Computed values

amorphous mixed oxide of indium, gallium and zinc in the atomic proportions 1:2:1, Zn atom (with a share of the trapped electrons; neighbours O at 1.97, 2.05 and 2.08 Å; nearest metal Ga at 2.48 Å; 2.02 Å from the defect) at an O vacancy (charge 0; the missing O was bonded to 2 Ga and 2 Zn; nearest metals Ga at 1.3 Å, Zn at 1.8 Å, Zn at 2.0 Å, Ga at 2.4 Å and Ga at 3.2 Å) by r2SCAN meta-GGA (remark: such values missed their lab check; a learned potential made the glass; includes a lasting rearrangement of the glass) → ⁶⁷Zn NQCC (C_Q) -17.3 MHz, η (EFG) 0.70
amorphous indium-zinc oxide (1:2 In:Zn), interstitial H (charge 0; as H on metal; nearest metals Zn at 2.2 Å, In at 2.5 Å, In at 2.6 Å, In at 2.9 Å and Zn at 3.0 Å) by HSE06 hybrid DFT (remark: not checked against measurements; a learned potential made the glass; the structure isn't a minimum in HSE06) → energy relative to the mean of the two neighbouring charge states, positive if this form is never stable, counting only the hydride at -1 2.05 eV